Nb4GeC3 (P63/mmc) by r²SCAN → formation energy -0.61 eV per atom
(110)-oriented Fe8Tc surface (Fmmm) by r²SCAN → surface energy 2.56 J/m²
AlB2-type CrB2 by r²SCAN → net magnetic moment 0.00 μB per atom
Cd5MgP2Cl6 (P-3m1) by r2SCAN+rVV10 → bulk modulus 41 GPa
(010)-oriented IrSnS surface (P21/c) by r²SCAN → surface energy 1.26 J/m²
Zr3Pr2O8Br2 (Pbcn) by r²SCAN → volume 17.0 Å³ per atom
ZrCuTlSe3 (Cmcm) by a search for surface states (r2SCAN) (remark: a narrow gap among heavy atoms, without spin-orbit coupling) → calculated reach of empty surface states into the gap 0.02 eV, calculated reach of filled surface states into the gap 0.04 eV, calculated part of the gap that surface states fill 0.06 eV
kesterite Ag2ZnGeS4 (I-4), neutral Zn vacancy, Zn-rich by r²SCAN → formation energy 3.49 eV
rhombohedral B4C (R-3m) by r²SCAN → shear modulus 189 GPa, Young's modulus 446 GPa [measured: shear modulus = 186.5 GPa (rhombohedral, 298 K), Young's modulus = 450 GPa]
hexagonal close-packed Y by r²SCAN → largest atomic moment 0.41 μB, magnetisation 0.24 T, size of the spin polarisation at Fermi level 7 %, lead of parallel spins over the best other order 6 meV per magnetic atom
MnBe2 (P63/mmc), (11-20) surface by r²SCAN → surface energy 2.83 J/m²
SrCuN (Pnma) by r²SCAN → net magnetic moment 0.00 μB per atom
(001)-oriented ZrGeSb surface (P4/nmm) by GGA-PBEsol → surface energy 0.99 J/m²
rhombohedral Bi2Se3 by SCAN → density 7.31 g/cm³ [measured: density = 7.68 g/cm³ (paraguanajuatite, single crystal)]
(103)-oriented GaCd2CuTe4 surface (I-4) by r2SCAN+rVV10 → surface energy 0.52 J/m²
orthorhombic BeSiN2 (Pna21) by HSE06+D3 → calculated band gap 6.47 eV
SnTm2Te (I41/amd) by r²SCAN → formation energy -1.18 eV per atom
Ir8Co (I4/mmm), dilute V solute by r²SCAN → heat of solution of V -1.97 eV, heat of solution of V at saturation 0.24 eV, change of volume by one atom of V 1.5 Å³
GaInAg2O4 (P-3m1) by r2SCAN, averaged at 300 K, over all directions → mean hole mass 1.89 mₑ
(100)-oriented Tl3KSe2 surface (C2/m) by r2SCAN+rVV10 → surface energy 0.27 J/m²
(11-22)-oriented C14 Al2Hf surface (P63/mmc) by r²SCAN → surface energy 1.81 J/m²
Zn3Ni2Zr (Imm2) by r²SCAN → net magnetic moment 0.00 μB per atom
(110)-oriented NbCsN2 surface (Fd-3m) by r2SCAN+rVV10 → surface energy 1.46 J/m²
Mg2AsN3 (Cmc21) by HSE06 with spin-orbit coupling where it matters, at 300 K → density-of-states mass of the electrons in HSE06 0.29 mₑ